r2SCAN+rVV10 run on clean Ir(111), surface Ir atom (bonded to 9 Ir, and to Sn of the adsorbate; 0.1 Å above the adsorbate-free surface's top heavy atom) beside reacted SnCl4 (split into Cl3Sn (on Ir) and Cl (on Ir)), coverage 0.98 per nm² (remark: other products may be lower) finished: smallest bond length d(Ir–Ir) = 2.69 Å, maximum Ir–Ir bond length = 2.78 Å, surface–adsorbate Ir–Sn bond length = 2.64 Å